DFT results

compound, method, remark, result
Cu (111)/HfO2 (111) (baddeleyite type), r2SCAN+rVV10 with HSE06 band edges, -, electron barrier 1.81 eV
tetragonal CoPt (100) deposited on cubic Ho2O3 (110), r2SCAN+rVV10, this method failed a lab check: work of separation, work of separation 1.97 J/m²